First-principles data

According to DFT (r2SCAN), BaMgCu (P4/nmm) (remark: doubtful) has a c-axis resistivity due to electron-phonon scattering at 300 K of 51.13 micro-ohm cm.

At the DFT (r2SCAN) level, Ba2Au2SnAs (P-6m2) shows a unit cell dimension a of 4.641 Å, a lattice constant c of 9.623 Å, a volumetric mass density of 7.976 g/cm^3 and a mean nearest-neighbour distance of 2.954 Å.

At the MACE-MPA-0 (machine-learned potential) level, IrO2 (P42/mnm) (+3.38% shear strain between [100] and [001]) shows an E(ε) − E(0) of 3.951 meV per atom and a shear stress of 3.376 GPa.

According to DFT (LDA), In2Al3N2Sb3 (R3m) has an electronic density of states near the Fermi level (within about 0.2 eV) of 0.261 states/eV per atom.